DFT (r2SCAN) gives Li2HfS3 (C2/c) an electron m* at 4° relative to [101] of 0.30 m0, an effective mass of electrons along the crystallographic b axis of 0.37 m0 and an electron m* at 2° relative to [10−1] of 1.5 m0. DFT (r2SCAN) gives Ga3Ti2 (Fdd2, orthorhombic) a reflectance at 450 nm of 47 %, a reflectance at 550 nm of 48 %, a reflectance at 633 nm of 53 % and a reflectance at 650 nm of 53 %. DFT (r2SCAN) gives NiCu5Zn6 (Immm) an interband contribution to ε_2 at 3 eV of 9.6 and an interband contribution to ε_2 at 5 eV of 6.8. DFT (r2SCAN) predicts that Ga4Mg (Imma, orthorhombic) has a real dielectric function ε_1(633 nm) of -43 and an absorptive part ε_2 of the complex permittivity for 633 nm light of 25.